First-principles data

At the hybrid DFT (HSE06) level, Ti5AuIn4 [P4/mmm] shows a calculated band gap of 0.0 eV.

At the DFT (r2SCAN) level, the point defect Mg_W in tetragonal BaWO₄ (25% Mg doping) shows a net spin moment of the cell of 4 μB and a largest spin moment on one atom of 0.864 μB.

At the DFT-PBEsol level, Mn₃Fe₃Co [R3m, rhombohedral] (remark: not the ground state) shows a lattice constant a of 2.426 Å, a lattice constant c of 41.74 Å, a density of 9.163 g/cm³, a mean distance to the nearest neighbour of 2.419 Å and a shortest distance between two atoms of 2.403 Å.

At the DFT (r2SCAN) level, HgGa₂Po₄(101) surface [I4̄2m, tetragonal] (11.0-Å-thick slab) shows a mean distance to the nearest neighbour of 2.707 Å, a distance between the film's outermost nuclei of 10.17 Å and a shortest distance between two atoms of 2.614 Å.

At the DFT-PBEsol level, PdNi₃In₆(112̄0) surface [P3m1, trigonal] (8.8-Å-thick slab) shows a work function of 4.4 eV.

According to DFT-PBEsol, the point defect Ru_Rh in skutterudite RhAs₃ (1 out of 8) has a substitution energy of 0.7 eV.

According to HSE06+D3(BJ), Rh substituting for Sb (3-fold site) in Sb2AsS2 [C2/m] (1 in 12) (remark: doubtful: it includes the strain energy of another functional's geometry) has a substitution energy of 0.2 eV.

According to DFT-PBEsol, Ag substituting for Au in La2AuGa7 [P-4m2] (1 in 4) has a density of states within about 0.4 eV of the Fermi level of 0.316 states/eV per atom.

According to r2SCAN+SOC, Mg₃Sc₁₂Zr [P4/mmm, tetragonal] has a density of states within about 0.4 eV of the Fermi level of 1.460 states/eV per atom.

According to DFT-PBEsol, Bi substituting for Mg in MgCd2HgSe4 [I-42m] (1 in 4) has a calculated widest gap near the Fermi level of 0.573 eV and a calculated gap between filled and empty levels of 0.000 eV.

According to DFT-PBEsol, Ba₁₂Al₂Zn [I4/m, tetragonal] has a transverse speed of sound in a polycrystal of 1.407 km/s and an elastic Debye temperature of 128.3 K.

At the PET-OMat-S (machine-learned potential) level, Nb2V3Ru3 [Cmmm] shows a formation energy of -0.2 eV/atom.

According to hybrid DFT (HSE06), a neutral Sn vacancy (site 1 of 3) in PbSn3S4 [Pm] (32-atom cell, from the pure elements) (remark: doubtful: it includes the strain energy of another functional's geometry) has a formation energy of 2.1 eV.

According to DFT (r2SCAN), Co2AgSn4 [C2/m] has a volume of 20 Å³/atom.

At the DFT (LDA) level, Ba₃SrTaNbO₉ [P3m1, trigonal] shows a calculated band gap of 3.2 eV.

According to DFT (r2SCAN), RbMgMnCl₆(100) surface [C2, monoclinic] (9.8-Å-thick slab) has a surface energy of 0.2 J/m2.

According to HSEsol, a thin (010)-oriented layer of GaAlN₂ (≈8-Å-thick layer) has a calculated smallest direct gap of 3.008 eV.

At the hybrid DFT (HSE06) level, the (10-10) surface of Sc4IrCu2Al [R-3m] (5.3 Å film) shows a calculated band gap of 0.0 eV.

At the DFT-PBEsol level, D03 Fe₃Ga [Fm3̄m, cubic] (remark: doubtful: the average over energy may be far from the value at the Fermi level itself, and can even change the other way) shows a density of states within about 0.4 eV of the Fermi level of 0.992 states/eV per atom and a spin polarisation near the Fermi level of -24.43 %.

At the DFT-PBEsol level, Ba₂Au₆Ge₃(101̄0) surface [P6̄2m, hexagonal] (20.5-Å-thick slab) shows a density of states within about 0.2 eV of the Fermi level of 0.379 states/eV per atom.

At the SevenNet-0 (machine-learned potential) level, NaLiTiF₆ [P312, trigonal] shows a volume of 12 Å³/atom.

According to DFT-PBEsol, Ag7Al3 [P-1] has a bulk modulus of 118 GPa.

At the DFT (r2SCAN) level, HfNb₂Sn [P2₁/m, monoclinic] shows a lattice constant a of 4.293 Å, a lattice constant b of 3.698 Å, a lattice constant c of 10.40 Å, a density of 9.915 g/cm³, a mean distance to the nearest neighbour of 2.858 Å and a β of the conventional cell of 101.6 °.

According to vdW-DF2, Fe₅Al₄Si [P4/mmm, tetragonal] has a magnetic moment of 0.2 μB/atom.